DFT results

crystal  system  method  remark  result
an O vacancy near the interface of SiO2 on Si0.75Ge0.25(001) strained to Si  0.1 Å into the amorphous SiO2 from interface 1, total charge 0, reaction: Si-Si + HF → Si-F + H-Si  HSE06 + transition-state theory with a kT/h prefactor  one path at one site in one model; not checked against measurements  log10 of the zero-point-corrected forward rate per second (at 125 °C) -7.1; log10 of the zero-point-corrected forward rate per second (at 400 °C) 1.3; log10 of the zero-point-corrected reverse rate per second (at 125 °C) -23.7; log10 of the zero-point-corrected reverse rate per second (at 400 °C) -8.5
dangling bond of Si3≡Si• type near the Si(001)/HfO2 interface  0.7 Å into the Si from interface 2, the lower (001) face of Si against HfO2, total charge 0, reaction: Si-H → bare Si + H in a nearby bond  HSE06 + transition-state theory with a kT/h prefactor  one path at one site in one model; this method missed its lab check  log10 of the zero-point-corrected forward rate per second (at 125 °C) -10.5; log10 of the zero-point-corrected forward rate per second (at 400 °C) -0.7
N DB with three Ga back bonds near the Si3N4/Al0.25Ga0.75N interfaces on the polar faces  0.9 Å into the Al0.25Ga0.75N from interface 2, the N face, (000-1), of Al0.25Ga0.75N against Si3N4, total charge 0, reaction: N-H + H′2 → N-H′ + HH′  RPBE + transition-state theory with a kT/h prefactor  one path at one site in one model; an end point may not be fully relaxed; more than one step, with one saddle converged; not checked against measurements  log10 of the zero-point-corrected forward rate per second (at 125 °C) 3.0; log10 of the zero-point-corrected forward rate per second (at 400 °C) 7.3
trivalent Si center back-bonded to two Si atoms and one O atom near the Si(001)/HfSiO4 interface  0.6 Å into the Si from interface 2, the lower (001) face of Si against HfSiO4, total charge 0, reaction: Si-H → bare Si + H in a nearby bond  RPBE + transition-state theory with a kT/h prefactor  one path at one site in one model; the same calculation in HSE06 missed its lab check  log10 of the zero-point-corrected forward rate per second (at 125 °C) -18.5; log10 of the zero-point-corrected forward rate per second (at 400 °C) -5.4